According to RPBE on r²SCAN geometries, the O primary knock-on atom (PKA) in SiO$_{2}$ (alpha-quartz phase, 2 bonds to silicon, simulation cell of 180 atoms at 0 K, initial velocity roughly 3° from [000$\bar{1}$] and 45° from head-on to a bonded neighbour, Si atom 1.1 Å forward along that line and 1.2 Å off it, one run with recoil energy 20.6 eV) (remark: not checked against measurements) has a potential energy over the perfect crystal's (at the trajectory's highest frame) of 15.36 eV.